Relaxed structures from a DFT study of the gas-phase protolysis HfF4 + CH3SH → Hf(CH3S)F3 + HF

They can include metastable forms and fragments. Learned potentials proposed many of the starting structures.

A free molecule (1 C, 3 F, 3 H, 1 Hf and 1 S atoms, singlet), relaxed in ωB97X-D3(BJ):
9
pbc="F F F"
Hf 0.973 0.537 0.878
C -1.063 -0.666 -0.807
H -2.104 -0.322 -0.864
H -0.434 0.164 -1.185
H -0.907 -1.511 -1.491
S -0.689 -1.193 0.904
F 1.869 0.584 2.554
F 2.224 0.191 -0.523
F 0.131 2.216 0.534

The reactants' complex (1 C, 4 F, 4 H, 1 Hf and 1 S atoms, singlet), relaxed in ωB97X-D3(BJ):
11
pbc="F F F"
Hf 1.248 0.694 1.023
F 2.059 -0.605 -0.147
F 0.106 1.962 0.134
F 0.704 0.175 2.792
F 2.764 1.791 1.427
C -1.019 -0.727 -1.355
H -0.136 -1.205 -1.8
H -1.004 0.348 -1.575
H -1.928 -1.196 -1.75
S -0.89 -1.012 0.423
H -1.902 -0.226 0.827
